DFT results

At the rev-vdW-DF2 level, FeSi-type chromium monogermanide (+1.5% uniaxial strain along [111], other dimensions held) shows a DOS near EF (about ±0.2 eV) of 0.999 states/eV per atom, a DOS spin polarization near EF of 29.66 % and a maximum atom-resolved spin moment of 0.842 Bohr magnetons. According to BEEF-vdW, MnMo [P4/nmm, #129] (on the lattice of MnCr) has a DOS near EF (about ±0.2 eV) of 1.171 states/eV per atom, an average Fermi velocity of 2.518 10⁵ m/s, a DOS spin polarization near EF of 43.27 % and a maximum atom-resolved spin moment of 1.000 Bohr magnetons.